Calculations on Pt12Si5 (space group I4/m) with r2SCAN meta-GGA yield a calculated band-gap energy of 0.0 eV. With r²SCANh, we obtain for Hf2ON2 (space group #1) a calculated band-gap energy of 3.0 eV. Calculations on Ta2Ni3S8 (space group #55) with HSE06 hybrid DFT yield a calculated band-gap energy of 1.0 eV. With evGW0, we obtain for ZnIn2GeP4 (space group I-42m) a calculated band-gap energy of 1.9 eV.